Q: What does a dielectric-dependent hybrid with spin–orbit coupling give for the interface of β-Al0.25Ga1.75O3 with β-Al0.75Ga1.25O3 grown on β-Al0.25Ga1.75O3(−201) (remark: this method failed a lab check: barrier for holes)?
A: The valence band discontinuity ΔEv (positive if higher in β-Al0.25Ga1.75O3) is 0.104 eV.

Q: What does HSE06 with spin–orbit coupling give for the interface of Cd0.25Mg0.75S0.8125Se0.1875 with AlAs0.375P0.625 grown on GaAs0.8125P0.1875(110)?
A: The valence band discontinuity ΔEv (positive if higher in Cd0.25Mg0.75S0.8125Se0.1875) is -1.37 eV, the calculated band gap Eg of Cd0.25Mg0.75S0.8125Se0.1875 is 3.44 eV and the calculated band gap Eg of AlAs0.375P0.625 is 2.03 eV.

Task: estimate the a dielectric-dependent hybrid with spin–orbit coupling result for the interface of La0.5Bi0.5ScO3 with PbTiO3 grown on GdScO3(001).
Answer: valence band discontinuity ΔEv (positive if higher in La0.5Bi0.5ScO3) -0.208 eV, calculated band gap Eg of La0.5Bi0.5ScO3 3.79 eV and calculated band gap Eg of PbTiO3 2.42 eV

Q: What does a dielectric-dependent hybrid with spin–orbit coupling give for the interface of β-Al0.5Ga1.5O3 with β-AlGaO3 grown on β-Al0.5Ga1.5O3(001) (remark: this method failed a lab check: barrier for holes)?
A: The valence band discontinuity ΔEv (positive if higher in β-Al0.5Ga1.5O3) is 0.131 eV.

Task: estimate the a dielectric-dependent hybrid with spin–orbit coupling result for AgTaO3/LaAl0.25Sc0.75O3 on LaAl0.25Sc0.75O3(001).
Answer: valence band discontinuity ΔEv (positive if higher in AgTaO3) 0.609 eV, calculated band gap Eg of AgTaO3 3.23 eV and calculated band gap Eg of LaAl0.25Sc0.75O3 6.28 eV

Q: What does a dielectric-dependent hybrid with spin–orbit coupling give for the interface of β-Al0.25Ga1.75O3 with β-Al1.25In0.5Ga0.25O3 grown on β-Al1.25In0.5Ga0.25O3(010) (remark: this method failed a lab check: barrier for holes)?
A: The valence band discontinuity ΔEv (positive if higher in β-Al0.25Ga1.75O3) is 0.188 eV.

Q: What does a dielectric-dependent hybrid with spin–orbit coupling give for the interface of SrSnO3 with KNbO3 grown on SrSnO3(001)?
A: The valence band discontinuity ΔEv (positive if higher in SrSnO3) is -0.734 eV, the calculated band gap Eg of SrSnO3 is 4.28 eV and the calculated band gap Eg of KNbO3 is 2.80 eV.

Task: estimate the HSE06 with spin–orbit coupling result for the interface of Al0.625Ga0.375N with In0.0625Ga0.9375N grown on Al0.625Ga0.375N(0001) (remark: this method failed a lab check: barrier for holes).
Answer: valence band discontinuity ΔEv (positive if higher in Al0.625Ga0.375N) -0.640 eV

Q: What does HSE06 with spin–orbit coupling give for the interface of Al0.1875Ga0.8125N with In0.0625Ga0.9375N grown on Al0.1875Ga0.8125N(0001) (remark: this method failed a lab check: barrier for holes)?
A: The valence band discontinuity ΔEv (positive if higher in Al0.1875Ga0.8125N) is -0.228 eV.

Q: What does a dielectric-dependent hybrid with spin–orbit coupling give for the interface of LaAl0.25Y0.75O3 with KTa0.5Sb0.5O3 grown on LaScO3(001)?
A: The valence band discontinuity ΔEv (positive if higher in LaAl0.25Y0.75O3) is 0.151 eV, the calculated band gap Eg of LaAl0.25Y0.75O3 is 6.65 eV and the calculated band gap Eg of KTa0.5Sb0.5O3 is 4.50 eV.

Task: estimate the HSE06 with spin–orbit coupling result for the interface of Cd0.25Mg0.75S0.8125Se0.1875 with In0.375Al0.625P grown on GaAs0.8125P0.1875(110).
Answer: valence band discontinuity ΔEv (positive if higher in Cd0.25Mg0.75S0.8125Se0.1875) -1.24 eV, calculated band gap Eg of Cd0.25Mg0.75S0.8125Se0.1875 3.44 eV and calculated band gap Eg of In0.375Al0.625P 2.18 eV

Q: What does a dielectric-dependent hybrid with spin–orbit coupling give for K0.5Na0.5SbO3/SrTiO3 on La0.5Y0.5Ga0.25Sc0.75O3(001)?
A: The valence band discontinuity ΔEv (positive if higher in K0.5Na0.5SbO3) is -0.863 eV, the calculated band gap Eg of K0.5Na0.5SbO3 is 2.19 eV and the calculated band gap Eg of SrTiO3 is 3.40 eV.